At the r2SCAN+rVV10 level, rock salt Zn0.67Mg0.33O with Se on 8.33% of the anion sites (stress-free, one quasi-random Zn32Mg16O44Se4 cell) shows an effective coordination number of Se of 5.8 and a mean bond length of Se of 2.454 Å.